| Compound | Space group | Case | Functional | Result |
|---|---|---|---|---|
| Ag3PbSI3 | R3m, rhombohedral | - | HSE06 hybrid DFT | theoretical band gap 1.9 eV |
| Cs2HgS2 | I4/mmm, tetragonal | - | r²SCAN+rVV10 | formation energy -1.0 eV/atom |
| Sn6Nb5Se16 | C2 | - | r²SCAN+rVV10 | density 6.21 g/cm³; energy above competing phases 8 meV/atom; cohesive energy 4.39 eV/atom; states at Fermi level 0.42 per eV per atom |
| Mg3CuZn5 | P-3m1, trigonal | - | r2SCAN meta-GGA | density 5.48 g/cm³; energy above competing phases 1 meV/atom; cohesive energy 2.01 eV/atom; states at Fermi level 0.23 per eV per atom |
| Nd2TiN2S2 | I4/mmm, tetragonal | - | r2SCAN meta-GGA | electronic permittivity 10.41; lowest optical vibration -211 cm⁻¹; highest vibration at Γ, with the longitudinal shift 606 cm⁻¹; largest principal refractive index 3.36; largest principal Born charge of Ti 9.61 e |
| tin sesquioxide | P21/c, monoclinic | - | r²SCAN with independent particles and HSE06's gap | electronic permittivity by independent particles 4.82; spread of the onset of absorption between polarisations 0.37 eV; limiting solar efficiency of a film 500 nm thick 6.7 %; absorption coefficient at 589 nm 0.00 per μm |
| BiInTeSe2 | R3m | - | HSE06+D3 | net magnetic moment 0.0 μB/atom |
| Co3RhN | Pm-3m, cubic | double counting: fixed, kelvin: 600 | PBEsol+DMFT at 600 K with a fixed double counting, paramagnetic | paramagnet's gap by DMFT 0.0 eV; mass enhancement by DMFT 2.1; electronic heat capacity coefficient γ by DMFT, per formula unit 60.4 mJ/(mol K²); paramagnet's largest lasting local moment along one axis by DMFT 0.8 μB; largest instantaneous local moment along one axis by DMFT 1.64 μB |